Computed values

Y5SiSe4 (space group I4/m, No. 87) by LDA => E_f -1.77 eV per atom
ZrTiO4 (space group Pmmm, No. 47), under uniaxial strain of -2.4% in the [010] direction by rigid-ion Morse (force field) => ΔE vs. the undeformed cell 10.08 meV per atom, stress along the uniaxial loading direction (positive for tension) -11.74 GPa
Mn2Zr2CSn2 (space group I4/mmm, No. 139) by HSEsol => computed bandgap energy 0.00 eV
CSe2 (space group P42/mnm, No. 136), under 1 GPa by rVV10 (remark: doubtful) => hole effective mass (harmonic mean over directions) 0.678 m_0